Within BEEF-vdW, on RPBE's structures, the (112) surface of Sc2CoNi2Si (space group Cmcm) is found to have an adsorption energy of N by BEEF-vdW of -1.23 eV.

The (0001) surface plane of rhombohedral Sr$_2$Ni$_3$ (space group R$\bar{3}$m) was studied in BEEF-vdW, on RPBE's structures, where its adsorption energy of N by BEEF-vdW equals 0.03 eV.

The (100) surface plane of A15 Mo$_3$Os (space group Pm$\bar{3}$n) (slab: large) was studied in BEEF-vdW, on RPBE's structures, where its adsorption energy of N by BEEF-vdW equals -1.81 eV, its adsorption energy of O by BEEF-vdW equals -1.54 eV and its adsorption energy of N less that of O by BEEF-vdW equals -0.27 eV.